DFT results

When F at the Σ5 symmetric tilt grain boundary on the (210) plane with [001] tilt axis in fcc Rh (1 solute atom per 0.81 nm²) is calculated with r²SCAN (remark: not checked against measurements; the host has moments that may be an artifact), the solute energy at the fracture surface, left in place after cleavage, relative to substitutional solution in bulk Rh (negative = segregates) is -4.16 eV.